{"compound": "alpha-MnS", "space_group": "Fm-3m", "method": "MS2", "Mn spin moment [μB]": 4.26, "measured": "ordered moment 5 μB (α, for Mn, low temperature, neutron diffraction)"}